According to r2SCAN meta-GGA, scandium rhodium germanide (ScRh4Ge2) [Pnma] has a nearest neighbours (Rh–Ge) of 2.37 Å and a nearest neighbours (Sc–Rh) of 2.66 Å.
At the r²SCAN+U level, barium manganese tantalum oxide (Ba2MnTaO6) [C2/c] shows a quadrupole coupling size (Mn) of 30.5 MHz, a highest NQR line (Mn) of 8.91 MHz, a field gradient Vzz (Ta) of 6.24 ×10²¹ V/m², a field gradient's asymmetry (Ta) of 0.30, a quadrupole coupling size (Ta) of 478 MHz and a highest NQR line (Ta) of 101 MHz.
At the r2SCAN meta-GGA level, BaLaZn2 [P4/mmm] shows an interband ε2 (3 eV) of 5.2 and an interband ε2 (5 eV) of 4.2.
At the r2SCAN meta-GGA level, V4CuGaC2 [P-6m2] shows a quadrupole coupling size (Ga) of 53.8 MHz, a highest NQR line (Ga) of 26.9 MHz, a field gradient Vzz (C) of 0.09 ×10²¹ V/m² and a field gradient's asymmetry (C) of 0.00.